* AlO3V [P6_3/mmc], 90° magnetic spiral: PBEsol largest spin moment on one atom 1.851 μB, energy relative to the parallel start -0.175 meV per V atom
* Sc2CoAl4Ge2 [I4/mmm], -3.6% biaxial strain in the (100) plane, other dimensions held: r2SCAN density of states within about 0.2 eV of the Fermi level 0.240 states/eV per atom, mean in-plane stress, positive in tension -11.66 GPa
* Co4In2LaY2 [C2/m]: PBEsol volume 19.2 Å³/atom
* Pd3Ag2 [P4/mmm]: r2SCAN lattice constant a 2.795 Å, lattice constant c 20.19 Å, density 11.27 g/cm³, mean distance to the nearest neighbour 2.787 Å, shortest distance from Pd to its first shell of neighbours 2.769 Å, longest distance from Pd to its first shell of neighbours 2.842 Å
* Co5Fe3Mn2 [P4/mmm]: PBEsol+DMFT largest lasting moment of a d shell in the paramagnet 1.503 μB, largest instantaneous moment of a d shell 2.243 μB, mass enhancement of the quasiparticles 2.385
* Co2La2O5 [Pbam]: PBEsol density of states within about 0.4 eV of the Fermi level 0.586 states/eV per atom, spin polarisation near the Fermi level -68.63 %, largest spin moment on one atom 1.322 μB
* Al8AsN7 [Fmm2]: HSE06 mean electron effective mass 0.31 m_e
* GaLu2Si2 [Immm]: r²SCAN+SOC (remark: doubtful: it includes the strain energy of another functional's geometry) formation energy -0.71 eV/atom
* IrTeF [P3m1]: HSE06+D3 density 9.932 g/cm³, mean distance to the nearest neighbour 2.424 Å, lattice constant a 3.638 Å, lattice constant c 4.942 Å, mean distance from the Te site to its 3 nearest neighbours 2.510 Å
* ordered Ge2ZnO2Br1.5Cl0.5 [P1], P = 2 GPa: evGW0@r²SCAN calculated smallest direct gap 3.557 eV
* Pb5MgSe3Te3 [P3m1]: HSE06 calculated smallest direct gap 1.004 eV
* Li2Nb2O7Pb [I4/mmm]: B3LYP calculated band gap 3.15 eV
* Ga3AlNAs3 [P3m1]: PET-OMat-S (machine-learned potential) volume 20.6 Å³/atom
* SrBaHfVO6 [F-43m], no spin: WC volume 12.8 Å³/atom
* Hg3Mg3Se4Te2 [P3m1]: WC volume 30.0 Å³/atom
* CuGa4AlTe8 [P-42m]: PBEsol lattice constant a 5.893 Å, lattice constant c 11.84 Å, density 5.617 g/cm³, mean distance to the nearest neighbour 2.602 Å
* ordered AlP0.5As0.25Sb0.25 [P3m1]: PET-OMat-S (machine-learned potential) (remark: without LO-TO splitting) highest zone-center phonon frequency 421 cm-1
* CoTa [Pm-3m]: HSE06 (remark: not the ground state) volume 14.7 Å³/atom
* Au2HgS2Se2Si [Fmm2]: r2SCAN volume 23.8 Å³/atom
* Cs2Li2O4Rh [Immm], (001) in-plane biaxial strain of +3%: PBEsol volume 16.4 Å³/atom
* Al2As4B4PSb [Cm]: HLE16 calculated smallest direct gap 1.124 eV
* MnRh5Cu2 [I4/mmm], -0.8% biaxial strain in the (100) plane: PBEsol volume 12.7 Å³/atom
* Al4NP2Sb [P1]: r2SCAN volume 20.2 Å³/atom
* In2Ni3 [P-3m1]: MACE-MPA-0 (machine-learned potential) lowest optical phonon at the zone centre (negative if imaginary) 95.93 cm⁻¹